the transition state of the gas-phase reaction Si(CH3)3(N(CH3)2) + Si(NH2)(OSiH3)3 → Si(CH3)3(NHSi(OSiH3)3) + HN(CH3)2 (singlet path; second reactant: a molecular model of an amino group on oxide; surface modeled: silicon oxynitride) was studied in ωB97X-D3(BJ), where its imaginary frequency magnitude equals 136 cm⁻¹ and its Hirshfeld charge of the first reactant fragment equals 0.34 e.

the gas-phase transition state en route from WOCl4 and H2 to the addition product WH(OH)Cl4 (on the singlet potential energy surface) was studied in ωB97X-D3(BJ), where its imaginary frequency magnitude equals 1694 cm⁻¹, its r(W–H) for the extra bond linking the two reactants equals 1.90 Å, its MBO(W–H) for the additional bond between reactants 1 and 2 equals 0.24 and its Hirshfeld charge of the first reactant fragment equals -0.10 e.

the gas-phase silyl-transfer TS leading from the reactants WO2Cl2 and SiH4 to the products WO2(SiH3)Cl and HCl (on the singlet potential energy surface) was studied in ωB97X-D3(BJ), where its imaginary frequency magnitude equals 618 cm⁻¹, its r(W–H) for the extra bond linking the two reactants equals 2.06 Å, its MBO(W–H) for the additional bond between reactants 1 and 2 equals 0.17 and its Hirshfeld charge of the first reactant fragment equals -0.13 e.

Within ωB97X-D3(BJ), the transition state of the gas-phase reaction Hf(CH3O)(MeCp)2(CH3) + Si(NH2)4 → Hf(NHSi(NH2)3)(CH3O)(MeCp)(CH3) + MeCpH (singlet path; second reactant: a molecular model of an amino group; surface modeled: silicon nitride; MeCpH: 1-methylcyclopentadiene) (remark: another of the model's groups binds in the highest saddle, which may lie too low) is found to have an imaginary frequency magnitude of 1483 cm⁻¹, a r(Hf–N) for the extra bond linking the two reactants of 2.42 Å, a MBO(Hf–N) for the additional bond between reactants 1 and 2 of 0.40 and a Hirshfeld charge of the first reactant fragment of -0.16 e.